DFT results

When monoclinic HfZrO4 (10-2) deposited on hexagonal WN (0001) is calculated with r2SCAN+rVV10 (remark: an idealized interface; this method failed its lab check), the inverse interfacial capacitance density at fixed ionic positions is 0.4 m²/F and the additional equivalent oxide thickness (EOT) with clamped ions is 0.1 Å. When Fm-3m BaF2(110) on P42/mnm RuO2(100) is calculated with r2SCAN+rVV10 (remark: an idealized interface; this method failed its lab check), the inverse interfacial capacitance density at fixed ionic positions is 1.6 m²/F and the additional equivalent oxide thickness (EOT) with clamped ions is 0.5 Å.